Cd2ThS4 [Cmmm]; DD-RSH-CAM+SOC; calculated E_g^dir: 1.621 eV
ordered CdS0.2Se0.8 [R3m]; r2SCAN; calculated E_g^dir: 1.053 eV
Al4N3P [Cm], +2.25% shear strain between [010] and [100]; DD-RSH-CAM; calculated E_g^dir: 1.587 eV
rubidium copper selenide (RbCuSe) [P-6m2], keeping the KCuSe lattice; vdW-DF; calculated E_g^dir: 0.523 eV
barium calcium iodide (BaCa2I6) [R-3m]; HSE06; calculated E_g^dir: 4.558 eV
barium bismuth selenide (BaBi2Se4) [R-3m]; HSE12; calculated E_g^dir: 1.351 eV
SrSeO4 [I41/amd]; HSE06; calculated E_g^dir: 5.864 eV
Na2SnGeCl6 [R3], under uniaxial strain of -1% in the [1-100] direction; LMBJ; calculated E_g^dir: 4.663 eV